Calculated properties

With DFT (r2SCAN), we obtain for Nb4Ni [C2/m] a mean distance between the nickel site and the 14 closest atoms of 2.948 angstrom.